Computed values

clean Co(0001), surface Co atom (bonded to H and 9 Co; level with the adsorbate-free surface's top heavy atom; one of 4 alike) beside the adsorbed product of the step H2 → H* + H* (H2 dissociates at a bond to H), coverage 1.19 × 10¹⁴ cm⁻² by PBEsol ΔSCF on r²SCAN+rVV10 geometries (remark: its calibration, in a metal, may not carry over; the product may have lower forms; about the mean of a spin-split line) -> Co 2p3/2 binding energy (referenced to the Fermi level, calibrated to one measured line) 778.18 eV